Relaxed structures from a DFT study of interstitial O near the interface of amorphous Al2O3 on amorphous SiO2

They can include metastable forms and reference structures, such as a clean host or a free molecule. Learned potentials proposed many of the starting structures, and made any amorphous part.

A periodic cell (Al52O149Si35, charge +2), relaxed in HSE06:
236
Lattice="11 0 0 0 11 0 0 0 24.3453" pbc="T T T"
Al 2.394 8.374 0.023
Al 5.385 0.991 0.108
Al 2.537 2.9 0.126
O 2.899 6.334 0.182
Si 7.142 7.401 0.239
O 4.19 8.705 0.342
O 1.081 1.953 0.376
Si 8.923 5.142 0.406
O 4.109 2.15 0.505
Al 6.034 4.809 0.581
O 2.349 10.27 0.594
Al 0.858 0.215 0.737
Al 10.553 2.801 0.846
O 9.512 1.512 1.215
O 7.682 4.339 1.153
O 6.095 6.533 1.187
Al 9.87 7.747 1.188
O 8.112 8.29 1.238
O 9.577 6.026 1.641
Al 3.822 10.03 1.559
O 5.151 0.182 1.727
O 1.894 7.973 1.689
O 2.688 3.705 1.759
Al 2.427 6.3 1.913
O 5.478 4.1 2.086
Al 4.215 2.933 2.163
O 10.962 3.54 2.408
O 0.624 10.864 2.5
Al 8.531 1.238 2.562
O 10.542 8.511 2.561
Al 7.443 9.071 2.805
Al 1.276 9.195 2.824
O 7.508 10.815 2.778
Al 5.481 6.75 2.914
Al 7.167 4.082 2.981
Al 10.363 5.142 2.974
O 1.245 5.531 2.971
O 5.856 8.427 3.01
O 7.117 2.247 3.108
Al 5.954 0.841 3.232
Al 1.571 3.678 3.17
O 3.734 6.415 3.168
O 3.087 9.882 3.152
O 4.444 1.981 3.63
O 8.796 4.351 3.695
Al 0.339 0.893 3.896
O 1.692 1.993 3.884
O 9.599 1.311 3.989
O 6.412 5.591 3.957
O 8.431 8.384 4.073
O 10.182 6.251 4.321
Al 10.227 7.98 4.279
O 2.792 4.057 4.45
O 0.988 8.571 4.481
Al 3.881 10.314 4.637
Al 3.061 5.748 4.731
O 5.573 10.844 4.695
Al 3.181 2.338 4.976
Al 9.129 5.164 5.309
Al 9.406 2.326 5.417
O 0.28 10.908 5.444
O 10.907 3.186 5.463
O 3.032 0.545 5.606
O 3.591 8.833 5.594
O 4.419 5.723 5.825
Al 6.241 5.932 5.76
Al 7.92 8.212 5.764
Al 1.903 8.342 5.91
O 8.376 3.614 6.071
O 8.054 6.386 6.056
O 2.009 6.602 6.071
O 8.002 10.026 6.108
Al 6.532 0.021 6.212
O 6.145 7.722 6.17
O 9.863 8.338 6.167
Al 9.743 10.388 6.373
Al 1.624 0.157 6.562
O 6.574 1.621 6.742
O 3.539 2.971 6.718
O 10.316 5.412 6.691
O 9.482 1.177 6.761
Al 4.762 8.536 6.839
Al 10.986 3.872 7.024
O 6.1 4.598 7.058
Al 7.107 3.163 7.169
Al 4.326 4.572 7.256
O 1.733 9.509 7.322
O 5.664 9.984 7.308
Al 9.768 6.836 7.521
O 1.299 1.438 7.723
O 1.531 4.23 7.707
Al 1.806 5.952 7.745
O 10.291 10.425 8.122
Al 10.536 1.296 8.262
Al 2.512 2.823 8.251
O 3.49 5.888 8.323
O 10.132 3.073 8.397
O 0.426 6.928 8.426
O 8.75 8.047 8.475
O 4.006 8.75 8.51
O 8.701 5.669 8.741
O 7.355 3.305 9.003
O 4.248 3.667 9.026
Al 2.417 9.365 8.98
Al 5.607 9.538 9.003
Al 9.273 9.515 9.143
O 7.593 10.339 9.147
O 7.755 0.676 9.345
Al 8.987 4.045 9.332
Al 7.732 6.959 9.419
O 6.275 8.015 9.67
O 5.116 0.013 9.84
Al 5.841 3.771 9.822
O 1.933 2.708 9.964
O 2.438 10.829 9.997
Al 3.677 5.359 10.108
O 10.784 1.002 10.163
O 1.737 5.432 10.222
Al 0.66 6.843 10.201
O 1.87 8.197 10.258
O 5.63 5.393 10.363
Al 6.287 0.91 10.806
O 8.13 0.938 10.818
Al 1.597 1.237 10.841
O 9.585 9.786 10.801
O 9.655 4.093 10.928
O 3.984 6.883 11.117
O 10.268 7.261 11.098
Si 9.729 0.301 11.186
O 5.88 2.582 11.204
O 7.755 6.747 11.152
Al 3.912 10.738 11.201
Al 1.53 3.942 11.302
Al 5.845 7.024 11.254
Si 2.85 7.931 11.614
O 3.318 4.165 11.729
O 3.582 9.264 11.971
O 5.612 0.004 12.114
O 3.05 0.971 12.116
Si 9.041 7.118 12.13
O 0.855 2.278 12.194
O 7.542 4.079 12.397
Si 9.148 4.339 12.444
O 0.843 4.853 12.64
O 9.914 0.697 12.695
O 1.845 7.295 12.669
Si 6.369 3.106 12.771
O 6.005 7.855 12.782
O 9.288 5.816 13.04
O 8.562 8.32 13.094
Si 10.696 2.011 13.338
Si 3.613 4.078 13.347
O 6.802 1.739 13.522
O 9.693 3.233 13.452
O 5.222 3.948 13.485
Si 1.517 5.961 13.576
Si 5.999 0.31 13.671
Si 3.162 1.137 13.771
Si 7.081 8.463 13.813
O 3.006 2.724 14.01
O 2.966 5.36 14.077
O 6.867 10.075 14.146
O 2.051 0.205 14.439
O 4.582 0.614 14.353
O 0.549 6.449 14.73
O 0.036 1.642 14.842
O 7.059 7.754 15.246
Si 0.997 0.597 15.621
Si 10.916 6.524 16.208
O 0.223 10.33 16.174
O 9.744 5.429 16.424
O 10.282 7.989 16.467
O 1.786 1.344 16.773
Si 6.849 7.849 16.854
O 1.126 6.265 17.22
O 5.365 7.315 17.189
Si 10.655 9.316 17.306
O 7.085 9.421 17.293
O 8.121 1.18 17.593
O 1.708 3.749 17.643
O 7.752 6.714 17.555
Si 8.796 5.505 17.751
O 8.149 4.004 17.93
O 3.183 8.329 17.909
Si 1.855 2.228 18.109
O 9.426 9.985 18.078
Si 7.942 10.59 18.088
Si 1.851 5.245 18.221
O 3.404 5.698 18.229
Si 4.201 7.118 18.264
O 0.696 8.95 18.461
Si 7.978 2.516 18.581
O 3.29 1.985 18.809
O 9.723 6.048 18.965
Si 2.196 8.986 18.998
O 0.734 1.719 19.179
O 6.498 2.281 19.224
O 2.597 10.509 19.232
O 7.256 10.765 19.55
O 1.1 5.249 19.66
O 9.036 2.436 19.826
O 4.726 7.251 19.807
Si 3.311 0.78 19.894
Si 6.308 0.95 20.148
O 4.809 0.399 20.216
Si 10.66 5.736 20.251
O 2.361 8.109 20.347
Si 0.786 1.389 20.784
Si 3.695 7.504 21.038
O 9.732 4.698 21.058
O 2.372 1.232 21.156
Si 9.571 3.131 21.202
O 10.974 0.09 21.262
O 10.986 6.84 21.346
O 0.058 2.594 21.563
O 6.608 1.335 21.659
O 3.412 6.181 21.907
O 4.335 8.605 22.032
O 9.914 8.964 22.122
O 8.555 2.839 22.42
Si 10.107 10.505 22.513
Si 0.009 7.857 22.582
O 8.681 0.229 22.696
Si 7.72 1.509 22.796
O 1.513 8.339 22.916
O 2.522 4.059 23.241
Si 3.459 5.354 23.287
Si 5.064 9.136 23.332
O 5.12 10.707 23.371
O 6.477 8.359 23.518
O 4.983 4.9 23.615
O 8.003 6.202 23.883
O 10.825 10.519 23.943
O 10.483 7.318 24.018
O 6.916 1.711 24.184
O 10.025 4.153 24.228

A periodic cell (Al52O149Si35, charge -1, net moment 1 μB), relaxed in HSE06:
236
Lattice="11 0 0 0 11 0 0 0 24.3453" pbc="T T T"
Al 2.508 8.644 0.096
Al 5.435 0.967 0.186
Al 2.65 2.94 0.199
Si 7.276 7.436 0.172
O 3.099 6.184 0.349
O 4.325 8.669 0.29
O 1.188 1.997 0.427
Si 8.997 5.178 0.452
O 4.211 2.177 0.566
Al 6.075 4.957 0.693
O 2.613 10.329 0.737
Al 1.122 0.259 0.83
Al 10.655 2.851 0.899
O 8.239 8.416 1.119
O 9.549 1.605 1.199
O 7.737 4.409 1.175
O 6.277 6.644 1.152
Al 9.966 7.794 1.223
O 9.673 6.078 1.672
O 2.059 8.029 1.705
O 5.257 0.188 1.788
O 2.764 3.69 1.837
Al 4.28 9.707 1.847
Al 2.608 6.377 2.02
O 5.532 4.149 2.137
Al 4.304 2.962 2.232
O 0.071 3.622 2.439
Al 8.568 1.327 2.548
O 10.68 8.57 2.566
Al 7.481 9.164 2.641
O 0.788 10.912 2.559
O 5.756 8.664 2.686
O 7.587 10.885 2.78
Al 1.445 9.231 2.89
Al 10.432 5.191 3.028
Al 7.173 4.167 3.062
O 1.388 5.601 3.069
O 7.158 2.303 3.158
Al 1.666 3.74 3.25
Al 5.992 0.884 3.305
O 3.229 9.801 3.282
O 3.823 6.599 3.37
Al 5.561 7.085 3.581
O 4.503 2.015 3.697
O 8.846 4.411 3.689
O 8.412 8.309 3.841
O 9.675 1.376 3.932
Al 0.398 0.92 3.951
O 1.724 2.062 3.99
O 6.445 5.566 4.094
Al 10.303 8.034 4.262
O 10.232 6.296 4.365
O 2.922 4.11 4.501
O 1.084 8.575 4.507
O 5.568 10.815 4.678
Al 3.033 5.822 4.825
Al 3.916 10.215 4.837
Al 3.226 2.345 5.041
Al 9.128 5.195 5.325
O 6.069 7.776 5.269
Al 9.38 2.364 5.364
O 10.834 3.304 5.431
Al 7.928 8.244 5.538
O 0.289 10.921 5.453
O 3.043 0.515 5.682
O 3.599 8.718 5.751
O 7.966 10.024 5.936
O 8.291 3.607 6.023
O 4.365 5.963 5.989
Al 6.274 5.965 5.995
Al 1.895 8.319 6.001
O 9.834 8.496 5.985
O 8.088 6.488 6.096
O 1.887 6.569 6.121
Al 6.489 10.905 6.211
Al 9.687 10.372 6.352
Al 1.596 0.147 6.609
O 9.454 1.19 6.667
O 6.494 1.5 6.736
O 3.443 2.986 6.752
O 10.217 5.406 6.768
Al 4.911 8.067 6.828
O 5.948 4.39 6.882
Al 7.023 3.052 7.11
Al 10.87 3.842 7.057
O 5.662 9.692 7.137
Al 4.24 4.61 7.307
O 1.651 9.5 7.372
O 1.187 1.43 7.726
O 1.41 4.199 7.731
Al 9.54 6.749 7.668
O 6.054 6.927 7.661
Al 1.64 5.922 7.787
O 9.968 10.425 8.143
Al 10.396 1.237 8.287
Al 2.409 2.809 8.268
O 9.978 3.028 8.371
O 3.322 5.878 8.367
O 0.268 6.914 8.448
O 8.516 8.054 8.438
O 3.973 8.743 8.58
O 8.479 5.619 8.723
O 7.211 3.252 8.932
Al 5.512 9.72 8.88
O 4.126 3.681 9.023
Al 7.222 6.905 9.025
Al 2.369 9.338 9.018
Al 8.764 9.627 9.159
Al 8.827 3.994 9.309
O 7.159 10.366 9.277
O 4.904 0.209 9.643
Al 5.719 3.661 9.826
O 5.87 8.15 9.895
O 1.828 2.703 9.958
O 2.313 10.818 9.962
O 10.72 0.979 10.145
Al 3.551 5.31 10.116
O 1.599 5.423 10.23
Al 0.544 6.852 10.198
O 5.529 5.332 10.349
O 1.793 8.158 10.28
Al 6.534 0.653 10.447
Al 1.45 1.205 10.79
O 8.157 1.23 10.832
O 9.648 4.124 10.844
O 9.339 9.857 10.775
O 7.551 6.921 10.897
Si 9.498 0.397 11.136
O 5.766 2.404 11.089
O 10.17 7.271 11.086
Al 3.899 10.809 11.061
O 3.868 6.8 11.18
Al 1.392 3.93 11.296
Al 5.71 6.908 11.331
Si 2.804 7.949 11.611
O 3.207 4.128 11.688
O 3.574 9.291 11.84
Si 8.84 7.13 11.941
O 5.678 10.894 11.872
O 2.954 0.95 12.04
O 0.798 2.329 12.18
O 7.455 3.935 12.187
Si 9.027 4.294 12.322
Si 6.301 2.925 12.578
O 0.783 4.912 12.648
O 9.978 0.64 12.665
O 1.862 7.364 12.766
O 9.004 5.802 12.859
O 5.902 7.586 12.93
O 8.422 8.275 13.005
Si 10.614 2.003 13.278
O 5.199 3.841 13.332
Si 3.593 4.011 13.275
Si 5.952 0.197 13.44
O 9.61 3.242 13.378
O 6.724 1.639 13.467
Si 1.535 5.969 13.565
Si 3.111 1.088 13.665
Si 7.004 8.36 13.808
O 3.001 2.669 13.985
O 2.973 5.301 14.036
O 4.521 0.464 14.134
O 6.719 9.957 14.078
O 1.999 0.213 14.423
O 10.986 1.709 14.816
O 0.609 6.417 14.787
O 7.135 7.741 15.295
Si 0.95 0.663 15.571
O 0.19 10.401 16.182
Si 10.998 6.541 16.252
O 9.829 5.453 16.519
O 10.372 8.011 16.512
O 1.747 1.386 16.749
Si 6.929 7.864 16.885
O 1.195 6.303 17.294
O 5.455 7.313 17.256
O 7.16 9.443 17.318
Si 10.723 9.359 17.322
O 7.843 6.757 17.631
O 8.229 1.207 17.663
O 1.768 3.771 17.684
Si 8.886 5.551 17.839
O 8.245 4.045 18.026
O 3.279 8.336 17.951
Si 1.901 2.231 18.092
O 9.493 9.977 18.143
Si 8.019 10.604 18.12
Si 1.915 5.261 18.27
O 3.473 5.699 18.268
Si 4.282 7.114 18.318
O 0.805 9.031 18.456
O 3.357 1.953 18.743
Si 8.091 2.544 18.652
Si 2.289 8.994 19.036
O 9.803 6.104 19.061
O 0.814 1.734 19.204
O 6.616 2.312 19.303
O 2.724 10.497 19.322
O 7.316 10.766 19.572
O 1.168 5.25 19.714
Si 3.408 0.82 19.903
O 9.148 2.462 19.893
O 4.789 7.222 19.862
Si 6.425 0.969 20.212
O 4.904 0.495 20.269
Si 10.748 5.762 20.339
O 2.425 8.079 20.363
Si 0.895 1.455 20.817
O 9.794 4.731 21.128
Si 3.766 7.517 21.103
O 2.486 1.323 21.152
O 0.107 0.159 21.328
Si 9.663 3.159 21.281
O 0.121 6.846 21.439
O 0.178 2.668 21.587
O 6.799 1.279 21.71
O 3.515 6.23 22.024
O 4.436 8.691 21.977
O 10.128 9.013 22.186
O 8.669 2.82 22.495
Si 10.303 10.548 22.614
Si 0.202 7.892 22.66
O 8.863 0.231 22.83
Si 7.851 1.48 22.906
O 1.719 8.378 22.95
O 2.677 4.038 23.254
Si 5.186 9.152 23.305
Si 3.61 5.341 23.384
O 6.607 8.373 23.411
O 5.252 10.722 23.375
O 5.149 4.888 23.618
O 8.23 6.281 23.849
O 0.094 10.57 24.001
O 10.709 7.395 24.102
O 6.997 1.653 24.25
O 10.114 4.196 24.274

A periodic cell (Al52O148Si35), relaxed in r2SCAN:
235
Lattice="11 0 0 0 11 0 0 0 24.3453" pbc="T T T"
Al 2.574 8.487 0.087
Al 5.462 0.972 0.204
Al 2.698 2.982 0.195
Si 7.299 7.422 0.18
O 3.073 6.292 0.28
O 4.388 8.623 0.285
O 1.265 2.006 0.44
Si 9.056 5.17 0.455
O 4.232 2.186 0.585
Al 6.142 4.941 0.712
O 2.669 10.247 0.72
Al 1.217 0.243 0.77
Al 10.721 2.859 0.878
O 8.268 8.412 1.112
O 9.578 1.641 1.157
O 7.807 4.39 1.203
O 6.324 6.631 1.203
Al 9.999 7.795 1.187
O 9.715 6.08 1.688
O 2.06 7.993 1.725
O 5.283 0.201 1.808
O 2.832 3.795 1.825
Al 4.283 9.726 1.805
Al 2.647 6.351 2.011
Al 4.343 2.977 2.246
O 5.596 4.135 2.155
O 0.14 3.65 2.424
Al 8.604 1.337 2.501
O 10.67 8.624 2.518
O 0.844 10.935 2.503
Al 7.49 9.186 2.604
O 5.776 8.688 2.664
O 7.627 10.9 2.774
Al 1.477 9.25 2.852
Al 7.227 4.156 3.077
Al 10.476 5.2 3.052
O 7.217 2.301 3.203
O 1.444 5.628 3.157
Al 6.038 0.878 3.326
Al 1.729 3.765 3.254
O 3.884 6.585 3.33
O 3.256 9.82 3.263
Al 5.618 7.09 3.528
O 4.562 2.018 3.711
O 8.919 4.35 3.735
Al 0.466 0.96 3.877
O 9.732 1.38 3.878
O 8.386 8.399 3.874
O 1.801 2.085 3.956
O 6.518 5.574 4.096
Al 10.304 8.09 4.199
O 10.2 6.347 4.355
O 3.003 4.13 4.501
O 1.087 8.587 4.455
O 5.641 10.774 4.708
Al 3.014 5.865 4.78
Al 3.953 10.19 4.819
Al 3.285 2.36 5.04
Al 9.39 2.438 5.255
Al 9.129 5.238 5.334
O 6.091 7.78 5.255
O 10.884 3.314 5.42
O 0.393 10.992 5.394
Al 7.924 8.236 5.567
O 3.133 0.532 5.683
O 3.56 8.707 5.709
O 9.86 8.658 5.861
O 8.298 3.618 6.048
Al 6.275 5.993 5.984
O 4.331 6.057 5.998
Al 1.854 8.344 5.972
O 8.114 6.505 6.137
O 1.846 6.584 6.101
Al 9.832 10.448 6.237
Al 6.384 10.861 6.324
O 7.948 9.952 6.429
Al 1.671 0.193 6.585
O 9.48 1.216 6.563
O 6.468 1.471 6.79
O 3.416 3.006 6.754
O 5.891 4.375 6.766
O 10.216 5.397 6.782
Al 4.787 7.97 6.85
Al 6.965 3.057 7.057
Al 10.87 3.829 7.052
O 5.559 9.608 7.182
Al 4.214 4.636 7.278
O 1.567 9.546 7.328
O 1.19 1.448 7.725
O 6.045 6.873 7.658
O 1.378 4.204 7.782
Al 1.622 5.933 7.755
Al 9.528 6.649 7.789
O 9.969 10.46 8.108
Al 10.395 1.239 8.216
Al 2.419 2.834 8.298
Al 8.395 9.72 8.299
O 9.937 3.019 8.377
O 3.296 5.874 8.359
O 8.501 8 8.402
O 0.265 6.916 8.454
O 3.797 8.666 8.507
O 7.1 3.301 8.884
O 8.534 5.583 8.871
Al 5.377 9.499 8.947
O 4.072 3.664 9.021
Al 2.276 9.338 8.98
Al 7.142 6.966 9.107
O 7.088 10.331 9.208
Al 8.716 3.913 9.279
O 4.815 0.095 9.634
Al 5.638 3.67 9.849
O 5.943 8.119 9.924
O 1.81 2.702 10.002
O 2.225 10.803 9.986
O 10.661 1.099 10.115
Al 3.552 5.382 10.121
Al 0.541 6.898 10.206
O 1.579 5.439 10.273
O 1.754 8.198 10.312
Al 6.44 0.567 10.352
O 5.46 5.333 10.362
O 8.034 1.281 10.454
Al 1.441 1.194 10.823
O 7.554 6.706 10.948
Si 9.43 1.613 11.049
O 9.398 3.42 11.008
O 10.123 7.451 10.974
O 5.763 2.468 11.149
Al 3.845 10.775 11.085
O 3.83 6.835 11.207
Al 1.489 3.931 11.325
Al 5.7 6.995 11.296
Si 2.757 7.964 11.646
O 3.24 4.126 11.741
O 5.677 10.892 11.849
Si 8.839 7.105 11.856
O 3.511 9.308 11.938
O 2.945 0.969 12.044
O 0.761 2.279 12.248
O 7.427 3.977 12.509
Si 9 4.212 12.527
O 9.6 1.094 12.561
O 0.788 4.854 12.648
Si 6.236 2.928 12.672
O 9.253 5.754 12.661
O 1.781 7.344 12.763
O 5.889 7.59 12.938
O 8.429 8.226 12.95
Si 5.963 0.175 13.424
Si 10.607 2.063 13.421
Si 3.546 4.007 13.352
O 6.745 1.611 13.463
O 5.139 3.793 13.474
Si 1.475 5.954 13.582
Si 3.103 1.077 13.681
O 9.755 3.406 13.671
Si 7.019 8.339 13.793
O 2.914 2.652 14.019
O 4.534 0.479 14.115
O 2.909 5.302 14.091
O 6.747 9.943 14.053
O 2.017 0.159 14.428
O 0.494 6.393 14.761
O 10.914 1.486 14.865
O 7.206 7.733 15.281
Si 0.994 0.546 15.626
Si 10.947 6.498 16.26
O 0.306 10.264 16.258
O 9.789 5.398 16.531
O 10.306 7.955 16.565
O 1.765 1.366 16.75
Si 6.943 7.857 16.872
O 1.195 6.267 17.241
O 5.439 7.343 17.179
O 7.179 9.433 17.321
Si 10.717 9.277 17.395
O 1.819 3.756 17.65
O 7.81 6.73 17.646
O 8.226 1.194 17.695
Si 8.858 5.525 17.863
O 3.257 8.346 17.933
Si 1.922 2.223 18.096
O 8.213 4.026 18.072
Si 1.934 5.252 18.24
O 3.486 5.716 18.242
O 9.505 9.976 18.174
Si 8.022 10.59 18.15
Si 4.289 7.136 18.272
O 0.763 8.907 18.55
Si 8.073 2.522 18.696
O 3.371 1.926 18.759
O 9.803 6.094 19.058
Si 2.276 8.966 19.054
O 0.811 1.768 19.202
O 6.595 2.278 19.339
O 2.674 10.489 19.312
O 7.316 10.737 19.607
O 1.181 5.234 19.683
O 4.84 7.255 19.805
Si 3.4 0.785 19.918
O 9.139 2.441 19.933
O 4.892 0.438 20.302
Si 6.412 0.934 20.252
Si 10.768 5.752 20.324
O 2.469 8.059 20.376
Si 0.883 1.441 20.81
O 9.828 4.723 21.135
Si 3.84 7.527 21.07
O 2.473 1.297 21.163
O 0.079 0.127 21.258
Si 9.668 3.153 21.31
O 0.151 6.852 21.407
O 0.172 2.629 21.632
O 6.787 1.273 21.75
O 3.607 6.231 21.986
O 4.491 8.706 21.956
O 10.129 8.999 22.213
O 8.659 2.845 22.526
Si 0.229 7.881 22.643
Si 10.314 10.549 22.586
O 8.877 0.238 22.832
Si 7.863 1.487 22.928
O 1.742 8.371 22.94
O 2.698 4.082 23.252
Si 5.228 9.141 23.301
Si 3.642 5.379 23.364
O 6.644 8.343 23.4
O 5.293 10.711 23.408
O 5.163 4.911 23.672
O 8.247 6.256 23.864
O 0.149 10.618 23.947
O 10.74 7.344 24.08
O 7.025 1.664 24.291
O 10.186 4.213 24.259
